Simulation summary

PdTa (space group Pmma, No. 51)
functional: MACE-MPA-0 (machine-learned potential)
volume per atom: 16.2 Å³ per atom

Ca3BaO4 (space group P4/mmm, No. 123)
functional: hybrid DFT (HSE06)
formation energy per atom: -2.76 eV/atom

alpha-PbO2-type GeO2 (space group Pbcn, No. 60), ε_biax = +0.75% in the (001) plane
functional: DFT-PBEsol
calculated Eg (direct): 1.803 eV
expt.: unstrained GeO2 (rutile, P42/mnm): band gap 4.68 eV

MgY2 (space group P4/mmm)
functional: DFT (r2SCAN)
intrinsic resistivity at 300 K: 113.5 μΩ cm

ZnPb5S3Se3 (space group R3, No. 146)
functional: DFT (LDA)
calculated Eg (direct): 1.322 eV

SrGa2Se2Te2 (space group Cccm)
functional: DFT (LDA)
me*: 0.29 m_0

AlGa5InP7 (space group R3m, No. 160)
functional: DFT-PBEsol
shear sound speed (polycrystalline): 3.442 km s⁻¹
θD from elastic constants: 413.4 K

Pb4CGe3 (space group P-4m2, No. 115), ε_biax = -3% in the (001) plane
functional: LAK
N(E) within ~0.2 eV of EF: 0.203 states/eV per atom

WMo2B6 (space group R-3m, No. 166)
functional: DFT (r2SCAN)
crystallographic density Dx: 9.262 g cm⁻³
average nearest-neighbour interatomic distance: 1.924 Å
a-axis length: 5.270 Å
c lattice constant: 9.853 Å
average distance from Mo to its 12 nearest neighbors: 2.412 Å
average distance from W to its 12 nearest neighbors: 2.397 Å

Y2Cl2I3Br (space group P1, No. 1)
functional: HLE16
remark: doubtful
reciprocal of the direction-averaged inverse hole effective mass: 2.127 m_0

AlGa4InSb6 (space group P3m1, No. 156), -1.5% strain applied along the [11-20] axis
functional: DFT (r2SCAN)
lowest zone-center optical phonon frequency (negative if imaginary): 28.06 1/cm

Cu4S3O (space group I-42m, No. 121), at a pressure of 2.5 GPa
functional: PBEsol+D3
N(E) within ~0.2 eV of EF: 0.415 states/eV per atom